DFT results

Crystal & System & Theory & Remark & Result \\
\hline
cubic BN & Co$_{\mathrm{B}}$ center, ground-state structure at each charge state q & hybrid DFT (HSE06) & not checked against measurements & change in charged-state formation energy at E$_F$ = VBM, q = -1, hydrostatic ΔV/V = -1.5% 377 meV; change in charged-state formation energy at E$_F$ = VBM, q = -1, hydrostatic ΔV/V = +1.5% -368 meV; formation energy shift for q = -1 at E$_F$ = E$_V$ under -2% in-plane biaxial strain on (001), energetically preferred orientation 666 meV; formation energy shift for q = -1 at E$_F$ = E$_V$ under +2% in-plane biaxial strain on (001), energetically preferred orientation -958 meV; change in defect formation energy at -1% strain under uniaxial stress along [110] for charge state -1, most favorable orientation, Fermi level at the VBM 141 meV; change in defect formation energy at +1% strain under uniaxial stress along [110] for charge state -1, most favorable orientation, Fermi level at the VBM -244 meV \\
SnO$_2$ (tetragonal, P42/mnm) with 2.08% F occupancy of the O site (1.1×10²¹ cm⁻³) & periodically repeated neutral dopants, lattice constants fixed at the undoped r2SCAN values, no SOC & HSE06 on r2SCAN geometries & not checked against measurements & band velocity at the Fermi surface normalized to the undoped band's (corrected for the dopant array's band folding) 1.01; Bloch spectral weight of the unfolded band at the Fermi level E$_F$ 98 %; proportion of the band's wavefunction weight on F sites at E = E$_F$ 0.8 %; band weight on replaced host atom (undoped, at FS) 0.9 % \\
gas-phase electron-impact dissociative ionization MoSCl$_2$ + e⁻ → Cl⁺ + MoSCl + 2e⁻ & - & B2GP-PLYP-D3(BJ)//ωB97X-D3(BJ) & not checked against measurements; spin-contaminated & E$_{th}$ (thermochemical, 0 K) 17.11 eV \\
process AsBr₃(g) + e⁻ → AsBr₂(g) + Br⁺(g) + 2e⁻ & - & ωB97M-V//ωB97X-D3(BJ) & not checked against measurements & E$_{th}$ (thermochemical, 0 K) 14.15 eV \\